Computed values

Compound & Functional & E$_{a}$ from the adsorbed reactant [eV] \\
\hline
the reaction CH2OH* → HCHO* + H* on Si/Ti-terminated C54-TiSi2(131) (axes a < b < c) & RPBE//rev-vdW-DF2 & 0.54 \\